DFT results

Calculations on HgZn3Te4 (space group P3m1) with Stillinger-Weber (force field) yield a second-order elastic constant C44 of 15.73 GPa, a Voigt-Reuss-Hill Poisson ratio ν_VRH of 0.334, a longitudinal sound speed in the polycrystalline material of 3.417 km/s, a v_t (polycrystal) of 1.707 km/s and a Debye temperature from elastic constants of 184.3 K.

Calculations on Hg2Zn2S3Se (space group P3m1) with DFT (PBE) yield a second-order elastic constant C44 of 18.33 GPa, a Voigt-Reuss-Hill Poisson ratio ν_VRH of 0.333, a longitudinal sound speed in the polycrystalline material of 3.651 km/s, a v_t (polycrystal) of 1.826 km/s and a Debye temperature from elastic constants of 210.8 K.

Calculations on PbSiBi2 (space group R3m) with PET-MAD-S 1.6 (machine-learned potential) yield a second-order elastic constant C44 of 6.95 GPa.

Calculations on Li2MgSn (space group P63/mmc) (lattice fixed to that of Li2MgPb) with DFT (PBEsol) yield a second-order elastic constant C44 of 14.63 GPa, a Voigt-Reuss-Hill Poisson ratio ν_VRH of 0.188, a longitudinal sound speed in the polycrystalline material of 4.396 km/s, a v_t (polycrystal) of 2.726 km/s and a Debye temperature from elastic constants of 319.0 K.

Calculations on Y2ScAlN4 (space group R-3m) with PET-OMat-S (machine-learned potential) yield a second-order elastic constant C44 of 105.5 GPa.

Calculations on MgSnN2 (space group P3m1) with DFT (PBE) (remark: doubtful) yield a second-order elastic constant C44 of 48.85 GPa, a Voigt-Reuss-Hill Poisson ratio ν_VRH of 0.287, a longitudinal sound speed in the polycrystalline material of 6.208 km/s, a v_t (polycrystal) of 3.394 km/s and a Debye temperature from elastic constants of 462.7 K.

With PET-OMat-S (machine-learned potential), we obtain for Tl2MoO6 (space group P-31m) a second-order elastic constant C44 of 50.37 GPa, a Voigt-Reuss-Hill Poisson ratio ν_VRH of 0.333, a longitudinal sound speed in the polycrystalline material of 5.099 km/s, a v_t (polycrystal) of 2.549 km/s and a Debye temperature from elastic constants of 359.8 K.

With MACE-MPA-0+D3(BJ) (machine-learned potential), we obtain for K4PtNiH4 (space group P4/mmm) a second-order elastic constant C44 of 6.87 GPa.

Calculations on In3GaAlN5 (space group R3m) with GFN1-xTB (tight binding) yield a second-order elastic constant C44 of 32.85 GPa, a Voigt-Reuss-Hill Poisson ratio ν_VRH of 0.316, an estimated Vickers hardness (empirical correlation) of 5.295 GPa, a longitudinal sound speed in the polycrystalline material of 4.872 km/s, a v_t (polycrystal) of 2.526 km/s and a Debye temperature from elastic constants of 338.0 K.

Calculations on InAl2Bi3 (space group P3m1) with DFT (r2SCAN) yield a second-order elastic constant C44 of 19.27 GPa, a Voigt-Reuss-Hill Poisson ratio ν_VRH of 0.278, a longitudinal sound speed in the polycrystalline material of 3.307 km/s, a v_t (polycrystal) of 1.835 km/s and a Debye temperature from elastic constants of 186.9 K.

Calculations on B2NP (space group R3m) with PET-MAD-S 1.6 (machine-learned potential) yield a second-order elastic constant C44 of 176.6 GPa.

With MACE-MPA-0 (machine-learned potential), we obtain for ordered GaP0.2As0.8 (space group I-4) a second-order elastic constant C44 of 48.97 GPa.

With SevenNet-l3i5 (machine-learned potential), we obtain for ScVNi2 (space group P4/mmm) a second-order elastic constant C44 of 53.45 GPa, a Voigt-Reuss-Hill Poisson ratio ν_VRH of 0.386, a longitudinal sound speed in the polycrystalline material of 5.858 km/s, a v_t (polycrystal) of 2.522 km/s and a Debye temperature from elastic constants of 351.1 K.

Calculations on Cd2ZnN2 (space group I4/mmm) with PET-MAD-S 1.6 (machine-learned potential) yield a second-order elastic constant C44 of 27.01 GPa, a Voigt-Reuss-Hill Poisson ratio ν_VRH of 0.343, a longitudinal sound speed in the polycrystalline material of 4.789 km/s, a v_t (polycrystal) of 2.343 km/s and a Debye temperature from elastic constants of 322.1 K.

With SevenNet-l3i5 (machine-learned potential), we obtain for CaHfO2S (space group P4/mmm) a second-order elastic constant C44 of 34.71 GPa, a Voigt-Reuss-Hill Poisson ratio ν_VRH of 0.265, a longitudinal sound speed in the polycrystalline material of 6.017 km/s, a v_t (polycrystal) of 3.404 km/s and a Debye temperature from elastic constants of 436.6 K.

With SevenNet-0 (machine-learned potential), we obtain for Cd6SeS2Te3 (space group P31m) a second-order elastic constant C44 of 9.11 GPa.